{"formula": "BaWO4", "sg": "I41/amd", "xc": "hybrid DFT (HSE06)", "calculated least direct gap [eV]": 6.19, "density [g/cm³]": 5.50, "energy above competing phases [meV/atom]": 20, "measured": "BaWO4 (tetragonal, I41/a): density = 6.35 g/cm³"}
{"formula": "TlTeBrCl6", "sg": "P3m1", "xc": "hybrid DFT (HSE06)", "calculated least direct gap [eV]": 3.27}
{"formula": "CaPdF6", "sg": "R-3m", "xc": "hybrid DFT (HSE06)", "calculated least direct gap [eV]": 4.30}
{"formula": "La₂NiVO₆", "sg": "P2₁/c, No. 14", "xc": "r2SCAN+U", "calculated least direct gap [eV]": 1.34}